Calculated properties

Compound  Symmetry  System  Theory  Remark  Result  experimental value
Na3AgS2  Ibam  -  DFT-HSE06  -  total magnetic moment per atom 0.00 μB/atom  -
Ca2BeI4Br2  Cm  -  r2SCAN+rVV10  -  volume per atom 35.0 A^3/atom  -
AlSi2O5(OH)  P-1  gap: G0W0  the Bethe-Salpeter equation (on r2SCAN's bands, from G0W0's gap)  -  theoretical optical gap (first bright exciton, based on the G₀W₀ band gap) 8.59 eV  -
Li2AgIn  F-43m  -  phonons alone in PBEsol, at 300 K  -  electron mean free path at 300 K 13.0 nm  -
FeNiP4  P2/m  -  r2SCAN+rVV10  -  ρ 5.01 g/cm3; E_coh per atom 4.45 eV atom⁻¹; D(E_F) 0.139 per eV per atom  -
BiPS4  P-1  -  r2SCAN+D4  -  ρ 4.13 g/cm3; decomposition energy ΔE_d (compound minus competing phases) -26 meV atom⁻¹  BiPS4 (Ibca): density = 4.18 g/cm³ (single crystal, directly measured density)
ScTi2VC4  R-3m  -  DFT-r2SCAN  -  ρ 4.81 g/cm3; decomposition energy ΔE_d (compound minus competing phases) 87 meV atom⁻¹; E_coh per atom 6.79 eV atom⁻¹; D(E_F) 0.16 per eV per atom  -
Ti2ZnB2  Cmmm  -  DFT-r2SCAN  -  electron-phonon resistivity at 300 K 14.7 uOhm cm  -
K2GeAs2  Ibam  -  PBEsol, on the structure from r2SCAN+rVV10  -  electronic part of the relative permittivity from the PBEsol functional 7.22  -
pyrochlore Nd2Zr2O7  -  -  DFT-r2SCAN  without LO-TO splitting  maximum zone-center phonon frequency (no LO-TO splitting) 752 1/cm  -
LiHg2In2  I4/mmm  -  r2SCAN+rVV10  -  theoretical VBM–CBM gap 0.00 eV  -
Cs3BAs2  C2/c  -  G0W0 with the Bethe-Salpeter equation (from r2SCAN)  -  G0W0-BSE energy of the first direct exciton 2.45 eV; theoretical electron–hole binding energy counted in the optical gap E_opt 0.60 eV  -
InHBr2  Immm  -  DFT-r2SCAN  -  ρ 4.54 g/cm3; E_coh per atom 2.46 eV atom⁻¹  -
LiZn5  Cmmm  -  DFT-r2SCAN  -  formation energy -0.09 eV atom⁻¹  -
LiBH3  C2/m  -  DFT-HSE06  -  theoretical VBM–CBM gap 6.23 eV  -
K2Ag2Cd  R-3m  -  DFT-r2SCAN  -  majority-minus-minority spin polarisation of the current 0.0 %  -